Relaxed structures from a DFT study of an ordered monolayer of the phosphonic acid C12H27O3P (R-PO(OH)2 → RPO3H* + ½ H2, R = dodecyl) on bare RuAl(110)

They can include metastable forms, forms that only their symmetry keeps from distorting, and reference structures, such as a clean host or a free molecule. Many lattices were held, and may come from another functional. Learned potentials proposed many of the starting structures, and made any amorphous part.

A slab (8 Al, 12 C, 26 H, 3 O, 1 P and 8 Ru atoms), relaxed in rev-vdW-DF2 with the first 8 atoms held:
58
Lattice="5.9535 0 0 0 4.2098 0 0 0 42" pbc="T T F"
Al 1.488 0 1
Al 4.465 0 1
Ru 0 2.105 1
Ru 2.977 2.105 1
Ru 0 0 3.105
Ru 2.977 0 3.105
Al 1.488 2.105 3.105
Al 4.465 2.105 3.105
Al 1.468 0.002 5.207
Al 4.477 0.003 5.183
Ru 0.021 2.109 5.226
Ru 2.958 2.103 5.222
Ru 2.982 0.012 7.23
Ru 5.93 0.019 7.349
Al 4.476 2.107 7.275
Al 1.505 2.103 7.48
O 1.841 2.403 9.316
O 0.024 4.193 9.564
P 0.872 3.12 10.287
H 5.794 1.202 10.38
O 5.861 2.069 10.957
H 2.385 0.493 11.062
H 3.441 2.452 11.636
C 1.83 3.903 11.586
H 1.121 0.191 12.272
C 2.805 3.002 12.351
H 4.259 0.353 12.674
H 2.241 2.254 12.937
C 3.701 3.825 13.281
H 5.315 2.399 13.394
H 3.067 0.205 13.973
C 4.69 2.987 14.091
H 0.163 0.376 14.392
H 4.135 2.252 14.704
C 5.589 3.826 15
H 1.301 2.447 15.068
H 4.961 0.187 15.712
C 0.663 3.006 15.781
H 2.077 0.403 16.1
H 0.138 2.239 16.38
C 1.55 3.846 16.7
H 3.224 2.478 16.776
H 0.91 0.196 17.409
C 2.576 3.03 17.486
H 3.972 0.437 17.818
H 2.051 2.257 18.077
C 3.454 3.872 18.413
H 5.123 2.499 18.478
H 2.808 0.21 19.127
C 4.489 3.06 19.192
H 5.883 0.473 19.479
H 3.972 2.298 19.803
C 5.383 3.913 20.093
H 1.147 2.565 20.172
H 4.748 0.256 20.81
C 0.485 3.117 20.86
H 0.022 2.381 21.536
H 1.119 3.781 21.471

A slab (8 Al, 12 C, 26 H, 3 O, 1 P and 8 Ru atoms), relaxed in rev-vdW-DF2 with the first 8 atoms held:
58
Lattice="-2.9768 4.2098 0 -2.9768 -4.2098 0 0 0 42" pbc="T T F"
Ru -2.977 -2.105 1
Al -4.465 0 1
Al -1.488 0 1
Ru -2.977 2.105 1
Al -1.488 -2.105 3.105
Ru -2.977 0 3.105
Ru 0 0 3.105
Al -1.488 2.105 3.105
Al -4.467 0.029 5.101
Al -1.486 0.02 5.148
Ru -2.98 -2.091 5.305
Ru -2.972 2.126 5.272
Ru -5.878 -0.081 7.169
Ru -3.047 -0.035 7.154
Al -1.499 1.967 7.611
Al -4.451 2.123 7.58
O -4.264 -2.202 9.523
O -1.692 -2.226 9.454
H -2.663 0.302 10.059
P -2.95 -1.887 10.271
O -2.895 -0.365 10.756
H -3.009 -3.854 11.539
C -2.919 -2.787 11.821
H -3.744 1.539 11.982
H -3.831 -2.524 12.388
C -4.62 1.66 12.641
H -1.628 -1.509 13.011
H -4.714 -0.342 13.451
H -2.369 0.401 13.707
C -4.501 0.684 13.813
C -3.119 0.692 14.466
H -5.276 0.91 14.57
H -2.853 1.72 14.781
H -3.371 -1.258 15.366
H -0.929 -0.739 15.463
C -3.023 -0.249 15.667
C -1.614 -0.358 16.244
H -3.723 0.088 16.456
H -1.239 0.653 16.505
H -1.938 -2.258 17.226
H -2.438 2.37 17.249
C -1.533 -1.257 17.476
C -3.094 2.801 18.03
H -2.196 -0.855 18.267
H -5.653 -0.407 18.253
H -3.457 0.937 19.066
H -0.969 1.306 19.086
C -3.031 1.936 19.288
C -1.621 1.77 19.851
H -4.161 -1.441 20.051
H -3.686 2.375 20.065
H -2.016 -0.058 20.931
H -5.448 0.311 20.954
C -1.578 0.938 21.133
C -3.142 -3.433 21.695
H -2.231 1.408 21.892
H -2.709 -2.453 21.96
H -0.155 0.151 22.6

A slab (8 Al, 12 C, 26 H, 3 O, 1 P and 8 Ru atoms), relaxed in rev-vdW-DF2 with the first 8 atoms held:
58
Lattice="-2.9768 4.2098 0 -2.9768 -4.2098 0 0 0 42" pbc="T T F"
Ru -2.977 -2.105 1
Al -4.465 0 1
Al -1.488 0 1
Ru -2.977 2.105 1
Al -1.488 -2.105 3.105
Ru -2.977 0 3.105
Ru 0 0 3.105
Al -1.488 2.105 3.105
Ru -2.977 -2.107 5.203
Al -4.463 0 5.233
Al -1.491 -0.001 5.23
Ru -2.977 2.106 5.216
Al -4.436 -2.134 7.277
Al -1.514 -2.064 7.281
Ru -5.931 -0.017 7.377
Ru -3.007 0.024 7.38
O -5.815 -0.061 9.512
O -3.21 0.219 9.545
H -2.066 1.597 10.044
O -4.276 -1.99 10.201
P -4.48 -0.401 10.169
H -4.267 2.21 11.434
C -4.436 0.079 11.907
H -2.803 -2.463 12.206
H -3.418 -0.204 12.228
C -4.693 1.559 12.222
H -5.133 -0.57 12.463
H -1.214 -0.13 13.259
H -2.991 1.819 13.525
C -4.092 1.935 13.581
C -1.452 -0.862 14.057
H -2.543 -0.779 14.226
H -4.426 1.209 14.347
H -3.794 -2.545 15.033
H -2.599 3.651 15.17
C -0.714 -0.474 15.338
C -1.045 0.933 15.832
H -2.135 1.015 16.012
H -0.95 -1.207 16.134
H -3.377 -0.75 16.817
H -2.178 -2.97 16.922
C -3.268 -2.892 17.104
C -3.599 -1.49 17.611
H -4.689 -1.414 17.795
H -0.513 0.58 17.899
H -2.945 1.031 18.624
H -1.753 -1.189 18.696
C -2.842 -1.115 18.883
C -3.175 0.281 19.406
H -4.265 0.357 19.582
H -3.06 -1.861 19.671
H -2.566 2.805 20.447
H -1.341 0.568 20.512
C -2.43 0.642 20.691
C -2.777 2.036 21.209
H -2.66 -0.111 21.467
H -3.848 2.109 21.46
H -2.202 2.293 22.112

A slab (20 Al, 24 C, 52 H, 6 O, 2 P and 20 Ru atoms), relaxed in rev-vdW-DF2 with the first 20 atoms held:
124
Lattice="2.9768 8.4196 0 -5.9535 4.2098 0 0 0 42" pbc="T T F"
Ru -2.977 2.105 1
Ru 0 2.105 1
Al -4.465 4.21 1
Al -1.488 4.21 1
Al 1.488 4.21 1
Ru -2.977 6.315 1
Ru 0 6.315 1
Al -1.488 8.42 1
Al 1.488 8.42 1
Ru -2.977 10.524 1
Ru 0 0 3.105
Al -1.488 2.105 3.105
Ru -2.977 4.21 3.105
Ru 0 4.21 3.105
Al -4.465 6.315 3.105
Al -1.488 6.315 3.105
Al 1.488 6.315 3.105
Ru -2.977 8.42 3.105
Ru 0 8.42 3.105
Al -1.488 10.524 3.105
Ru -2.994 2.126 5.197
Ru 0 2.123 5.208
Al -4.479 4.229 5.237
Al -1.484 4.213 5.247
Ru -2.98 6.301 5.206
Ru 0.027 6.299 5.2
Al -1.498 8.414 5.168
Al 1.499 8.434 5.165
Al -4.458 8.406 5.251
Ru -2.98 10.525 5.272
Al -1.531 2.132 7.249
Al -1.45 6.268 7.225
Ru 0.001 8.398 7.199
Al -4.478 6.32 7.316
Ru -2.875 8.339 7.323
Ru 2.875 8.476 7.307
Al -1.452 10.566 7.348
Ru -2.996 4.239 7.396
Ru -0.02 4.183 7.442
Al 1.471 6.228 7.395
O 2.044 7.126 9.053
O -1.891 9.833 9.096
O -0.309 4.034 9.6
O -2.91 4.098 9.584
H -1.732 6.603 9.868
P -2.853 10.67 9.995
H -4.175 3.689 10.31
P -1.588 4.45 10.312
H 1.604 4.77 10.461
O -1.579 6.026 10.659
O -2.037 11.734 10.805
H -2.306 1.794 11.033
C -3.747 9.628 11.128
H -0.624 1.817 11.585
H 1.479 6.066 11.649
H -2.041 8.358 11.636
H -4.127 7.018 11.739
C -1.644 2.15 11.847
C -1.686 3.684 11.931
C -2.943 8.774 12.119
H 0.37 8.011 12.35
H -2.639 4.018 12.376
H -0.873 4.071 12.567
C -3.835 7.631 12.615
H 1.181 3.853 13.013
H 2.006 8.102 13.033
H -2.595 9.397 12.963
H -4.435 5.011 13.12
C -2.093 1.526 13.168
C 0.959 8.421 13.195
H -2.271 6.31 13.318
H -0.157 10.264 13.375
H -0.011 5.873 13.749
C -3.231 6.721 13.68
H -1.479 1.933 13.996
C -4.19 5.583 14.039
H -5.15 6.015 14.379
H 1.59 6.013 14.497
C 0.435 7.843 14.51
H -1.865 11.342 14.465
C 0.532 6.323 14.604
H -2.997 7.309 14.59
H -0.621 8.15 14.645
H -2.697 4.205 14.798
C -3.673 4.624 15.109
H -0.455 3.775 15.176
C -4.645 3.481 15.403
H 0.992 8.294 15.355
H -2.644 12.322 15.713
H -2.34 9.232 15.84
H 1.138 3.947 15.926
C -0.033 5.765 15.91
C 0.076 4.246 16.027
H -3.476 5.185 16.044
H -1.094 6.066 16.006
H -0.198 10.507 16.163
C -1.17 10.935 16.476
H -0.863 1.689 16.616
H 0.495 6.233 16.764
C -2.151 9.802 16.772
H -3.128 10.232 17.067
H -2.852 7.157 17.203
C -0.485 3.694 17.336
H -3.946 3.079 17.409
H -1.552 3.974 17.426
H -5.232 6.107 17.374
C -0.346 2.177 17.466
H -0.699 8.408 17.569
C -1.674 8.842 17.862
H 1.712 8.02 18.043
C -2.667 7.713 18.142
H 0.028 4.181 18.188
H -3.639 8.152 18.432
C -0.903 1.621 18.777
H -1.49 9.408 18.796
H -1.969 1.901 18.865
H -5.652 4.013 18.861
C 2.217 8.523 18.886
H -1.227 6.292 18.957
C -2.194 6.746 19.226
H -2.916 5.927 19.384
H -0.388 2.107 19.626
H 1.778 8.134 19.817
H -2.062 7.266 20.189

A slab (20 Al, 24 C, 52 H, 6 O, 2 P and 20 Ru atoms), relaxed in rev-vdW-DF2 with the first 20 atoms held:
124
Lattice="2.9768 8.4196 0 -5.9535 4.2098 0 0 0 42" pbc="T T F"
Ru -2.977 2.105 1
Ru 0 2.105 1
Al -4.465 4.21 1
Al -1.488 4.21 1
Al 1.488 4.21 1
Ru -2.977 6.315 1
Ru 0 6.315 1
Al -1.488 8.42 1
Al 1.488 8.42 1
Ru -2.977 10.524 1
Ru 0 0 3.105
Al -1.488 2.105 3.105
Ru -2.977 4.21 3.105
Ru 0 4.21 3.105
Al -4.465 6.315 3.105
Al -1.488 6.315 3.105
Al 1.488 6.315 3.105
Ru -2.977 8.42 3.105
Ru 0 8.42 3.105
Al -1.488 10.524 3.105
Ru -2.998 2.128 5.2
Ru 0 2.121 5.204
Al -4.48 4.227 5.232
Al -1.478 4.214 5.244
Ru -2.978 6.304 5.207
Ru 0.026 6.303 5.202
Al -4.465 8.408 5.244
Al -1.495 8.418 5.169
Al 1.494 8.435 5.163
Ru -2.979 10.524 5.279
Al -1.532 2.13 7.245
Al -1.44 6.268 7.237
Ru 0 8.404 7.203
Al -4.485 6.304 7.311
Ru -2.891 8.33 7.309
Ru 2.866 8.47 7.297
Ru -2.987 4.239 7.373
Ru -0.011 4.173 7.447
Al 1.466 6.218 7.394
Al -1.455 10.55 7.381
O 2.007 7.153 9.035
O -1.886 9.922 9.176
O -2.879 4.198 9.541
O -0.29 3.912 9.615
H -1.491 6.563 10.006
P -2.85 10.815 10.008
H -4.177 3.885 10.197
P -1.55 4.382 10.321
H -3.635 7.896 10.623
O -5.042 3.567 10.691
H -2.446 1.73 10.845
O -1.41 5.93 10.76
H 1.197 5.828 11.162
C -3.673 9.937 11.345
C -3.313 8.458 11.519
H -2.221 8.331 11.616
H -0.885 1.596 11.667
C -1.9 2.021 11.763
C -1.82 3.551 11.887
H -4.28 5.901 12.027
H 0.049 7.873 12.179
H -2.778 3.948 12.262
H -3.44 10.499 12.266
H -1.047 3.85 12.613
H 0.864 3.993 12.698
C -4.025 7.915 12.76
C -3.931 6.406 12.95
C 0.355 9.864 12.985
H -0.703 10.188 12.957
H -2.872 6.118 13.08
C 0.424 8.347 13.107
H 1.484 8.042 13.203
H -4.981 3.883 13.45
H -0.617 5.811 13.591
H -3.634 8.428 13.661
H -2.198 1.894 13.906
H 0.14 1.987 13.997
C -4.753 5.916 14.142
H -1.433 8.117 14.19
C -0.37 7.83 14.306
C -4.66 4.409 14.371
H -3.601 4.126 14.529
C -0.274 6.321 14.511
H 0.786 6.032 14.643
H -2.744 10.299 14.871
H -1.315 3.779 15.046
H -4.426 6.446 15.059
H -0.021 8.345 15.224
H 2.381 8.408 15.41
C -5.488 3.919 15.557
H -2.152 6.102 15.564
C -1.089 5.828 15.707
C -2.407 10.832 15.783
C -0.979 4.324 15.95
H -1.343 10.553 15.915
H 0.085 4.05 16.086
H -3.453 8.297 16.325
H -1.995 1.791 16.513
H -5.164 4.449 16.475
H -0.762 6.367 16.618
H 1.677 6.407 16.851
H -2.853 4.113 17.01
C -3.212 10.343 16.985
C -1.788 3.847 17.155
C -3.1 8.839 17.225
H -2.034 8.564 17.341
C -1.671 2.347 17.416
H -0.608 2.08 17.568
H -4.102 6.288 17.793
H -2.876 10.884 17.892
H 0.305 8.214 17.989
H -1.461 4.401 18.057
H 1.006 4.42 18.327
C -3.882 8.358 18.446
H -0.575 10.557 18.46
C -2.489 1.875 18.619
C -3.754 6.852 18.675
H -2.704 6.568 18.852
C 0.618 8.794 18.874
H 1.663 8.519 19.092
H -3.528 8.904 19.34
H -2.168 2.435 19.517
H -4.345 6.517 19.542
H -0.001 8.467 19.725

A slab (20 Al, 24 C, 52 H, 6 O, 2 P and 20 Ru atoms), relaxed in rev-vdW-DF2 with the first 20 atoms held:
124
Lattice="2.9768 8.4196 0 -5.9535 4.2098 0 0 0 42" pbc="T T F"
Ru -2.977 2.105 1
Ru 0 2.105 1
Al -4.465 4.21 1
Al -1.488 4.21 1
Al 1.488 4.21 1
Ru -2.977 6.315 1
Ru 0 6.315 1
Al -1.488 8.42 1
Al 1.488 8.42 1
Ru -2.977 10.524 1
Ru 0 0 3.105
Al -1.488 2.105 3.105
Ru -2.977 4.21 3.105
Ru 0 4.21 3.105
Al -4.465 6.315 3.105
Al -1.488 6.315 3.105
Al 1.488 6.315 3.105
Ru -2.977 8.42 3.105
Ru 0 8.42 3.105
Al -1.488 10.524 3.105
Al 1.467 8.401 5.134
Ru -2.967 2.104 5.242
Ru -0.028 2.086 5.234
Al -4.429 4.214 5.182
Al -1.52 4.21 5.222
Ru -2.976 6.316 5.198
Ru 0.017 6.289 5.214
Al -4.452 8.408 5.214
Al -1.491 8.416 5.172
Ru -2.976 10.536 5.286
Ru -0.046 0.055 7.191
Ru 0.051 8.419 7.211
Ru -0.026 4.241 7.271
Al -1.471 6.309 7.286
Al -4.451 6.386 7.295
Ru -2.892 8.376 7.3
Ru -3.044 4.293 7.394
Al -1.444 10.56 7.386
Al -1.516 2.158 7.477
Al 1.462 6.269 7.48
O -1.926 9.896 9.129
O -0.918 2.674 9.266
O 1.62 6.506 9.38
O -3.044 4.054 9.632
H -0.323 5.305 9.871
P -2.964 10.568 10.073
P -1.695 3.61 10.226
H -4.453 3.794 10.187
H -4.205 7.947 10.516
O -2.415 11.969 10.542
O -0.78 4.859 10.633
H -0.091 9.53 10.997
H -2.563 7.563 11.054
C -3.487 8.098 11.343
H 1.585 9.181 11.421
C -3.189 9.588 11.549
C -1.964 2.814 11.82
H -4.852 5.695 11.829
C 0.689 9.732 11.756
H 1.917 5.856 12.072
H -2.302 9.725 12.187
H -2.788 3.369 12.304
H -0.519 7.341 12.344
H -1.061 2.985 12.43
H -3.249 5.549 12.565
C -4.06 7.541 12.645
C -4.239 6.03 12.686
H 0.921 3.827 12.831
H 1.064 7.247 13.131
C 0.228 9.228 13.129
C 0.063 7.71 13.212
H -2.464 12.042 13.279
H -0.724 9.721 13.401
H -3.408 7.845 13.487
H -1.177 5.3 13.751
H 0.952 9.553 13.901
C -4.882 5.581 13.999
H 0.054 1.802 14.07
H -3.935 3.652 14.211
C -4.962 4.067 14.172
C -0.598 7.242 14.51
H 0.352 5.302 14.641
C -0.674 5.72 14.645
H -1.617 7.668 14.577
H -3.202 10.062 14.742
H -4.319 6.015 14.849
H -1.888 3.271 15.194
H -0.045 7.656 15.376
H 2.176 8.232 15.382
C -2.74 12.061 15.43
C -2.762 10.547 15.637
H -1.723 10.172 15.705
C -1.404 5.259 15.908
H -2.441 5.644 15.891
H -0.393 3.357 16.134
C -1.431 3.74 16.088
H -3.993 8.11 16.191
H -5.26 4.124 16.317
H 0.352 9.702 16.655
H -0.928 5.719 16.796
H 1.373 6.265 16.808
C -3.539 10.11 16.877
H -2.497 8.23 17.124
C -3.541 8.596 17.08
C -2.195 3.293 17.336
H -3.24 3.656 17.274
C -2.198 1.779 17.55
H -1.156 1.416 17.63
H -4.723 6.124 17.634
H -3.106 10.601 17.771
H -0.419 7.723 18.13
H -1.759 3.785 18.228
H 0.625 4.3 18.292
C -4.287 8.143 18.335
C -4.276 6.624 18.51
H -3.246 6.246 18.615
H -1.048 10.12 18.702
C -0.006 9.762 18.789
C 0.004 8.249 19.003
H 1.031 7.874 19.146
H -3.831 8.623 19.221
H -4.844 6.31 19.4
H -2.561 1.846 19.679
H -0.587 7.958 19.886

A slab (20 Al, 24 C, 52 H, 6 O, 2 P and 20 Ru atoms), relaxed in rev-vdW-DF2 with the first 20 atoms held:
124
Lattice="2.9768 8.4196 0 -5.9535 4.2098 0 0 0 42" pbc="T T F"
Ru -2.977 2.105 1
Ru 0 2.105 1
Al -4.465 4.21 1
Al -1.488 4.21 1
Al 1.488 4.21 1
Ru -2.977 6.315 1
Ru 0 6.315 1
Al -1.488 8.42 1
Al 1.488 8.42 1
Ru -2.977 10.524 1
Ru 0 0 3.105
Al -1.488 2.105 3.105
Ru -2.977 4.21 3.105
Ru 0 4.21 3.105
Al -4.465 6.315 3.105
Al -1.488 6.315 3.105
Al 1.488 6.315 3.105
Ru -2.977 8.42 3.105
Ru 0 8.42 3.105
Al -1.488 10.524 3.105
Al 1.469 8.399 5.135
Ru -2.966 2.097 5.249
Ru -0.028 2.085 5.236
Al -4.427 4.21 5.188
Al -1.527 4.204 5.218
Ru -2.976 6.312 5.197
Ru 0.014 6.288 5.209
Al -4.442 8.405 5.2
Al -1.495 8.414 5.173
Ru -2.976 10.535 5.282
Ru -0.046 0.068 7.189
Ru -0.004 4.252 7.239
Ru 0.041 8.428 7.205
Al -1.473 6.31 7.291
Al -4.454 6.386 7.299
Ru -2.906 8.376 7.302
Ru -3.039 4.297 7.405
Al -1.455 10.565 7.392
Al -1.514 2.175 7.509
Al 1.467 6.291 7.466
O -1.926 9.924 9.145
O -1.104 2.459 9.36
O 1.616 6.531 9.351
O -3.084 4.061 9.632
H -0.407 5.168 9.817
P -2.982 10.601 10.069
H -4.48 3.831 10.178
P -1.786 3.509 10.258
H -4.223 7.975 10.522
O -2.445 12.006 10.538
O -0.774 4.7 10.615
H -2.59 7.612 11.103
H -0.149 9.443 11.09
C -3.525 8.143 11.362
H 1.524 9.181 11.576
C -3.244 9.639 11.551
H -4.943 5.759 11.844
C -2.127 2.8 11.882
C 0.596 9.702 11.867
H 1.84 5.91 12.036
H -2.381 9.795 12.218
H -3.003 3.34 12.281
H -1.273 3.042 12.537
H -0.626 7.325 12.46
H -3.34 5.59 12.578
C -4.323 6.087 12.7
C -4.126 7.597 12.657
H 0.855 3.891 12.822
C 0.112 9.216 13.237
H 0.952 7.232 13.254
C -0.049 7.698 13.329
H -2.6 12.115 13.304
H -3.484 7.898 13.509
H -0.849 9.704 13.486
H -1.329 5.302 13.86
C -4.97 5.644 14.014
H 0.819 9.553 14.019
H -0.027 1.881 14.089
H -4.053 3.7 14.206
C -5.073 4.131 14.188
C -0.717 7.232 14.625
H 0.21 5.28 14.732
H -1.732 7.669 14.692
C -0.81 5.71 14.751
H -3.317 10.136 14.776
H -4.397 6.068 14.862
H -2.039 3.271 15.295
H 2.089 8.313 15.437
H -0.159 7.636 15.492
C -2.83 12.131 15.46
H -1.825 10.234 15.722
C -2.863 10.617 15.666
C -1.532 5.248 16.018
H -2.566 5.641 16.015
H -0.531 3.338 16.216
C -1.567 3.729 16.187
H -4.089 8.181 16.242
H -5.326 4.189 16.337
H 0.216 9.698 16.735
H -1.041 5.698 16.903
H 1.285 6.338 16.856
C -3.626 10.183 16.916
C -3.628 8.669 17.124
H -2.584 8.303 17.16
C -2.319 3.277 17.441
H -3.36 3.65 17.395
C -2.333 1.761 17.637
H -1.294 1.388 17.716
H -4.814 6.202 17.701
H -3.185 10.677 17.804
H -0.554 7.702 18.191
H -1.865 3.755 18.331
H 0.548 4.382 18.353
C -4.363 8.223 18.388
C -4.357 6.705 18.571
H -3.327 6.323 18.668
H -1.191 10.094 18.775
C -0.149 9.736 18.868
C -0.141 8.221 19.072
H 0.885 7.846 19.223
H -3.899 8.706 19.268
H -4.917 6.397 19.468
H 0.265 10.234 19.764
H -0.741 7.924 19.946

A slab (20 Al, 24 C, 52 H, 6 O, 2 P and 20 Ru atoms), relaxed in rev-vdW-DF2 with the first 20 atoms held:
124
Lattice="-8.9303 8.4196 0 -2.9768 -4.2098 0 0 0 42" pbc="T T F"
Ru -2.977 -2.105 1
Al -4.465 0 1
Al -1.488 0 1
Ru -8.93 2.105 1
Ru -5.954 2.105 1
Ru -2.977 2.105 1
Al -10.419 4.21 1
Al -7.442 4.21 1
Al -4.465 4.21 1
Ru -8.93 6.315 1
Al -4.465 -2.105 3.105
Al -1.488 -2.105 3.105
Ru -5.954 0 3.105
Ru -2.977 0 3.105
Ru 0 0 3.105
Al -7.442 2.105 3.105
Al -4.465 2.105 3.105
Ru -8.93 4.21 3.105
Ru -5.954 4.21 3.105
Al -7.442 6.315 3.105
Al -10.405 4.24 5.131
Ru -2.964 -2.093 5.211
Al -7.431 0.001 5.212
Al -1.525 0.014 5.184
Ru -8.945 2.117 5.246
Ru -5.966 2.093 5.204
Ru -2.984 2.111 5.202
Al -7.426 4.212 5.174
Al -4.475 0.001 5.256
Ru -8.911 6.341 5.3
Ru -8.956 4.125 7.201
Ru -8.9 8.389 7.169
Al -4.45 -2.106 7.266
Al -4.481 2.111 7.275
Ru -5.965 4.189 7.27
Al -1.539 -2.107 7.423
Ru -5.949 -0.021 7.441
Ru -2.961 0.031 7.379
Al -7.423 2.069 7.359
Al -7.423 6.242 7.599
O -10.191 5.77 9.204
O -7.737 6.461 9.457
O -5.633 -0.212 9.641
O -3.028 0.049 9.599
H -3.785 2.593 10.123
P -9.119 6.391 10.132
H -1.579 -0.311 10.199
P -4.373 0.399 10.272
O -4.554 1.99 10.339
H -8.804 3.517 10.54
O -0.665 -0.584 10.568
H -7.296 4.108 11.263
C -8.383 4.01 11.434
H -4.766 -2.236 11.486
C -9.011 5.4 11.619
H -3.049 -1.904 11.653
H -8.249 1.23 11.745
C -4.312 -0.17 11.984
H -10.054 5.302 11.973
C -4.034 -1.675 12.096
H -5.284 0.09 12.439
H -8.47 5.986 12.381
H -3.538 0.415 12.513
C -8.017 1.771 12.683
H -6.915 1.885 12.706
C -8.668 3.154 12.669
H -9.766 3.036 12.761
H -1.362 -0.036 12.963
H -4.896 3.215 13.18
H -11.612 4.613 13.334
C -4.088 -2.176 13.542
H -8.357 3.704 13.58
C -0.749 0.554 13.669
H -6.607 5.007 13.803
H -5.104 -2.007 13.947
C -5.516 5.173 13.893
C -4.824 3.826 14.103
H -3.405 -1.57 14.17
H -6.72 -0.215 14.279
H -10.027 6.363 14.375
H -4.67 1.096 14.734
H -8.362 1.573 14.809
H -8.387 6.812 14.857
C -0.913 -0.021 15.075
H -6.478 2.839 15.087
C -9.453 6.921 15.141
C -5.412 3.057 15.289
H -1.965 0.097 15.401
C -4.683 1.756 15.624
H -9.834 4.251 15.722
H -3.279 -3.652 15.794
H -3.622 1.98 15.851
H -5.403 3.712 16.183
H -8.206 4.7 16.242
H -4.492 -0.944 16.3
C -9.277 4.789 16.515
C -9.681 6.264 16.5
H -6.351 0.747 16.568
H -1.818 -2.061 16.779
C -5.299 1.001 16.804
H -6.691 6.294 17.081
C -4.538 -0.272 17.179
H -9.114 6.81 17.279
H -3.489 -0.012 17.419
H -8.036 2.544 17.577
H -5.34 1.673 17.685
H -1.312 1.229 17.89
C -9.102 2.628 17.863
C -9.515 4.1 17.858
H -3.212 2.897 18.114
H -10.586 4.183 18.129
C -5.148 -1.03 18.359
H -6.484 4.113 18.453
H -8.961 4.638 18.65
C -4.352 -2.28 18.739
H -3.321 -2.019 19.03
H -7.826 0.37 18.974
H -5.213 -0.353 19.231
C -9.316 1.944 19.214
C -5.921 4.684 19.211
H -7.404 6.241 19.5
H -1.837 1.393 19.583
H -8.748 2.492 19.989
H -6.096 4.207 20.188
